Simulation summary

Calculations on the reaction TiCpCl3* + SiCl3* → TiCpCl2* + SiCl4* on Si-terminated C49-TiSi2(021) (axes a < c < b) with rev-vdW-DF2 (remark: a lower path, on which other bonds change too, may exist) yield a length of the breaking Ti-Cl bond in the transition state of 2.52 Å, a d_TS(Cl-Si), forming bond of 2.29 Å, a TS imaginary mode frequency with a frozen slab (absolute value) of 113 cm^-1, a q_Bader(ads) at the TS of -0.13 e and a ZPE correction to E_a,fwd of 0.01 eV.